- hexagonal Mg1 Si4 Sr1 (space group P6/mmm): vdW-DF2 mean atomic volume 21 Å^3/atom
- Ti9Zn3CN2 (space group P-3m1): PET-MAD-S 1.6 (machine-learned potential) mean atomic volume 14 Å^3/atom
- triclinic B3 C1 Co2 La2 (space group P1): DFT (r2SCAN) mean atomic volume 15 Å^3/atom
- TiSi3C4 (space group Cm): DFT (PBEsol) mean atomic volume 11 Å^3/atom
- tetragonal Ni8 Ti3 Zr5 (space group I4/mmm): DFT (PBEsol) mean atomic volume 15 Å^3/atom
- MgLaPt4Al2 (space group R-3m): PET-OMAD-S (machine-learned potential) mean atomic volume 18 Å^3/atom
- monoclinic Hg1 I4 In2 Pb1 (space group C2/m): DFT (PBEsol) mean atomic volume 36 Å^3/atom
- tetragonal Al2 La1 Y1 (space group I4/mmm): PET-OMAD-S (machine-learned potential) mean atomic volume 24 Å^3/atom
- åkermanite-type Sr$_{2}$CuSi$_{2}$O$_{7}$: r2SCAN0 mean atomic volume 14 Å^3/atom
- monoclinic Ag2 O6 Te1 Zn2 (space group C2/m): DFT (PBEsol) mean atomic volume 14 Å^3/atom
- tetragonal Al2 Mn2 Ni1 Ti2 V1 (space group P-4m2): MACE-MPA-0 (machine-learned potential) mean atomic volume 13 Å^3/atom
- tetragonal C2 Mn2 Sr1 (space group I4/mmm): SevenNet-l3i5 (machine-learned potential) mean atomic volume 13 Å^3/atom
- Cu8SiGe3 (space group I4mm): DFT (r2SCAN) mean atomic volume 13 Å^3/atom
- orthorhombic Cd1 Pb3 S4 (space group Imm2): hybrid DFT (HSE06) mean atomic volume 26 Å^3/atom
- monoclinic Al2 S1 Se1 Te1 (space group Cc): WC mean atomic volume 28 Å^3/atom
- cubic Ag1 Ta1 (space group Pm-3m): EAM (force field) mean atomic volume 18 Å^3/atom
- orthorhombic Ba5 Ca2 Sr3 Zn2 (space group Imm2): DFT (PBEsol) mean atomic volume 44 Å^3/atom
- Sc6AsP2Sb3 (space group C2/m): r2SCAN+SOC mean atomic volume 22 Å^3/atom
- triclinic As1 Ba1 P2 (space group P-1): DFT (PBEsol) mean atomic volume 25 Å^3/atom
- ThZrTiO6 (space group Cm): DFT (r2SCAN) mean atomic volume 14 Å^3/atom
- rhombohedral Ga1 Ni6 Zn8 (space group R-3): r2SCAN+rVV10 mean atomic volume 13 Å^3/atom
- triclinic Cu12 Ni1 Pt1 (space group P-1): MACE-MPA-0 (machine-learned potential) mean atomic volume 12 Å^3/atom
- Ni2HfGe2 (space group P4/nmm): SevenNet-0 (machine-learned potential) mean atomic volume 15 Å^3/atom
- Cs3H2F (space group I4/mmm): DFT (r2SCAN) mean atomic volume 30 Å^3/atom